O4 Ru1 Ti1 (010) [Cmmm] (thickness t = 9.9 Å) was studied in MACE-MPA-0 (machine-learned potential), where its surface energy γ equals 0.44 J/m^2. Within PBE, a (10-11) slab of PtAs2 (platinum diarsenide) [P-3m1] (thickness t = 13.1 Å) is found to have a surface energy γ of 0.47 J/m^2.